First-principles data

PBEsol gives the band of the rock of CH3 bonded to C (mixed with the C-C stretch of CH3 bonded to C; rock of CH3 bonded to N; the 4th highest in wavenumber of 4 such; 2 modes per cell) at the reacting site after the step Si-H* + Hf(NEtMe)4 → Si-Hf(NEtMe)3* + HNEtMe on (2×1)-reconstructed Si(100) surface with each dimer atom capped by a single H (1.2 nm² cell) (remark: not checked against measurements; the product may have lower forms) a per-cell infrared absorption intensity for light polarized normal to the surface of 4.1 km/mol.